DFT results

HSE06 predicts that Ge substituting for Pt in Pt3In2 [P63/mmc] (1 in 24) (remark: doubtful: it includes the strain energy of another functional's geometry) has a substitution energy of 1.43 eV.
r2SCAN predicts that L12 Pt3Mn [Pm-3m] has a density of states within about 0.4 eV of the Fermi level of 0.656 states/eV per atom, a spin polarisation near the Fermi level of 19.15 % and a largest spin moment on one atom of 4.006 μB. In the lab, it shows an ordered moment of 3.64 μB (Cu3Au type, for Mn).
MACE-MPA-0 (machine-learned potential) gives Ca_La in Sn2La2O7 [Fd-3m] (substituted fraction x = 1/8) a substitution energy of 2.15 eV.
r2SCAN+rVV10 predicts that Cl_Se in Pb2MgS2Se [P3m1] (substituted fraction x = 1/4) has a substitution energy of -0.33 eV.
LDA gives v_Au⁰ (site 1 of 3) in Zn2Au5Mn [Pbam] (supercell size: 32 atoms, reference: pure elements) (remark: doubtful: it includes the strain energy of another functional's geometry) a formation energy of 1.61 eV.
LDA gives MgLaRhSi2 [I-4m2] a density of states within about 0.2 eV of the Fermi level of 0.438 states/eV per atom.
HSE06 gives the (101) surface of TaPt [P4/mmm] (13.8 Å film) a calculated band gap of 0.00 eV. Experiment gives bulk TaPt (phase not stated) a band gap of 0 eV (a metal, no gap).
rMS-RPBEl gives In3S4 [Fd-3m] a formation energy of -0.40 eV/atom.